Simulation summary

3-layer stack of GaS in AbbA CaaC AccA stacking, stacking written from the bottom layer up, anion sites capitalized by r2SCAN+rVV10 (remark: not checked against measurements) → computed band gap 2.2 eV